Calculated properties

Pb2Ti4O9F2 (space group C2/m), +2% biaxial strain in the (010) plane, other dimensions held
functional: PBE0
calculated smallest direct gap: 4.719 eV

C<sub>6</sub>H<sub>4</sub>S<sub>4</sub> (space group P-1), P = 1 GPa
functional: LDA
remark: doubtful
electron effective mass: 3.16 m_e

PtCoGeSi (space group P4mm)
functional: MACE-MPA-0 (machine-learned potential)
lowest optical phonon at the zone centre (negative if imaginary): 117.6 cm⁻¹

MoPtAu (space group Cmmm)
functional: HSE06
density of states within about 0.2 eV of the Fermi level: 0.544 states/eV per atom
shear modulus (Hill average): 85.35 GPa
Young's modulus (Hill average): 227.9 GPa
Poisson's ratio (Hill average): 0.335
longitudinal speed of sound in a polycrystal: 4.482 km/s
transverse speed of sound in a polycrystal: 2.232 km/s

Rb<sub>4</sub>Te<sub>3</sub>Se (space group Pm)
functional: PBEsol
volume: 36.7 Å³/atom

In<sub>4</sub>GaSb<sub>2</sub>As<sub>3</sub> (space group Cm)
functional: HSE06
calculated band gap: 0.19 eV

InAl5P6 (space group C222), -1.5% biaxial strain in the (001) plane
functional: LDA
hole mass (harmonic mean over directions): 0.329 m_e

KGeBiI6 (space group P312)
functional: PBEsol
remark: without LO-TO splitting
highest zone-center phonon: 149 cm-1

Lu5Se4S (space group I4/mmm)
functional: r²SCAN+D4+SOC
remark: doubtful: it includes the strain energy of another functional's geometry
formation energy: -1.87 eV/atom

Mg5Sn2 (space group C2/m), on the lattice of In5Sn2
functional: GAM
calculated band gap: 0.00 eV

Dy<sub>2</sub>BiO<sub>2</sub> (space group I4/mmm), P = 2.5 GPa
functional: EV93
remark: doubtful: the run may have ended in a false, metastable or unconverged electronic or spin state
density of states within about 0.2 eV of the Fermi level: 2.195 states/eV per atom
spin polarisation near the Fermi level: -94.74 %

C<sub>2</sub>H<sub>7</sub>NS (space group Cc), P = 4.5 GPa
functional: HSE06+D3
remark: doubtful: two programs disagree under rVV10
electron effective mass: 1.16 m_e

Na<sub>3</sub>P (space group Pm-3m)
functional: HSE06
calculated band gap: 0.92 eV

VPd<sub>4</sub>Au<sub>3</sub> (space group Fmmm), -2% isotropic strain within the (001) plane
functional: PBEsol
remark: doubtful
energy relative to the unstrained cell: 7.560 meV/atom

SrCa<sub>2</sub>Sc<sub>4</sub>O<sub>9</sub> (space group R32)
functional: MACE-MPA-0+D3(BJ) (machine-learned potential)
lowest optical phonon at the zone centre (negative if imaginary): 11.81 cm⁻¹

CuCrO<sub>4</sub> (space group Cmcm), uniaxial strain ε = +1.6% along [100]
functional: PET-OMat-S (machine-learned potential)
energy relative to the unstrained cell: 1.118 meV/atom
uniaxial stress, positive in tension: 1.849 GPa